{"compound": "TaCrSrBaO6", "space_group": "F-43m", "system": "at 4 GPa", "method": "HSE12", "remark": "not the ground state", "wavenumber of the lowest-lying optical phonon at the Brillouin zone centre (negative if imaginary) [1/cm]": 86.63}
{"compound": "TiHf2Hg", "space_group": "P4/mmm", "method": "WC", "mean Fermi velocity ⟨v_F⟩ [10⁵ m/s]": 2.845}
{"compound": "Al4CdAs4S", "space_group": "R3m", "system": "+1.5% biaxial strain in the (0001) plane", "method": "r²SCAN", "remark": "without LO-TO splitting", "top zone-centre optical mode [1/cm]": 453}
{"compound": "InZnBa2", "space_group": "Fm-3m", "method": "PET-OMAD-S (machine-learned potential)", "remark": "without LO-TO splitting", "top zone-centre optical mode [1/cm]": 94}
{"compound": "IrRu3Zr2Si3", "space_group": "Amm2", "method": "r²SCAN", "atomic volume [Å3/atom]": 15.0}
{"compound": "Be3Hg2MgS6", "space_group": "Cm", "method": "r²SCAN", "average high-frequency dielectric constant": 5.745, "directionally averaged long-wavelength refractive index": 2.397}
{"compound": "Al3BAs3Sb", "space_group": "P3m1", "method": "GGA-PBEsol", "B_0 [GPa]": 70}
{"compound": "ScBS3", "space_group": "R-3c", "method": "LDA", "average electron effective mass [m_e]": 0.74}